1. a free-standing (001) film of 6 cation layers cut from polar orthorhombic (Pca21) ZrO2, polar axis c, 1×2 cell, with 2 × (OH⁻ added on the positive face and H⁺ added on the negative face), doped with 1 Mg for Zr and 1 O vacancy per 53 Å² cell, dopants in the outermost cation layer at the polarization's negative face: PBEsol on r²SCAN+rVV10 geometries (remark: the same calculation in r2SCAN+rVV10 missed its lab check; the doped film is only metastable with the dopants in the middle; includes a rearrangement of a face with the dopants in the middle) E_seg, energy with the dopant at the segregated site minus that with it at the film center -0.635 eV per Mg